1. Ag1 Al3 Ca1 (I4mm): LDA density of states N(E) averaged over approximately E_F ± 0.4 eV 0.366 states/eV per atom
2. NbCu2 (P6/mmm), (11-20) surface, 10.6 Å film: N12 work function Φ 4.40 eV
3. Ca3 Cu1 In3 Si2 (P-62m), (10-10) surface plane, 12.5 Å film: PBEsol work function Φ 3.15 eV
4. Ba7In3O2 (P2/m), Y substituting for Ba (site 3 of 4), 1 in 14: vdW-DF-C09 (remark: doubtful: it includes the strain energy of another functional's geometry) substitutional energy -0.21 eV
5. Ba1 Bi1 Li1 (P4/nmm), neutral Ba vacancy defect (Vac_Ba), 24-atom cell, from the pure elements: vdW-DF (remark: doubtful: it includes the strain energy of another functional's geometry) E_form 3.05 eV
6. Nb2FeGa3 (P63/mmc), (10-10) surface, 4.4 Å film: SOGGA density of states N(E) averaged over approximately E_F ± 0.2 eV 0.726 states/eV per atom, spin polarization P close to the Fermi level 12.70 %, highest spin magnetic moment among all atomic sites 1.526 Bohr magnetons
7. S7 Se3 Sn4 Zr1 (P3m1), neutral Se on the Sn site (Se_Sn) (site 1 of 4), 45-atom cell: r2SCAN+D3(BJ) average outward displacement of the defect's nearest neighbors -0.020 angstrom, maximum host-atom displacement 0.024 angstrom
8. Nb1 Ta7 (I4/mmm), (100) surface plane, 7.0 Å film: r2SCAN+SOC (remark: doubtful) density of states N(E) averaged over approximately E_F ± 0.2 eV 1.267 states/eV per atom
9. As1 In3 S1 Se2 (Pmn21): SevenNet-l3i5 (machine-learned potential) average volume per atom 30.6 Å3/atom
10. Cs2AgPbCl6 (I4/m): r2SCAN density of states N(E) averaged over approximately E_F ± 0.4 eV 0.148 states/eV per atom
11. Ir5 Rh4 (I4/mmm), (100) surface plane, 16.1 Å film: r2SCAN average distance from each atom to its closest neighbor 2.635 angstrom, geometric slab thickness excluding atomic radii 14.64 angstrom, closest atom–atom distance 2.562 angstrom
12. Al2 Ir1 Ti1 (I-4m2), (100) surface plane, 9.7 Å film: r2SCAN average distance from each atom to its closest neighbor 2.619 angstrom, geometric slab thickness excluding atomic radii 8.022 angstrom, closest atom–atom distance 2.562 angstrom
13. As1 Cu1 Li2 (P-3m1), substitutional Zn impurity at the Li site (Zn_Li), 1 in 36: PBEsol substitutional energy 1.63 eV
14. Br1 Cs1 F6 (R-3): r2SCAN (remark: doubtful) m_h* (harmonic average over directions) 4.120 mₑ
15. Ti6CoGa2 (P-62m): PET-OMat-S (machine-learned potential) formation energy from the elements -0.38 eV per atom
16. Co10Ni3Pt3 (Imm2): MACE-MPA-0 (machine-learned potential) speed of sound (shear waves, polycrystal) 3.048 km s⁻¹, Debye characteristic temperature from elastic data 442.1 K